Crystal  Space group  Functional  Result
CoPdSi2 (cobalt palladium silicide)  P21  MACE-MPA-0 (machine-learned potential)  formation energy -0.45 eV/atom
InGa2N3  Cm  HSEsol  calculated widest gap near the Fermi level 1.760 eV; calculated gap between filled and empty levels 1.760 eV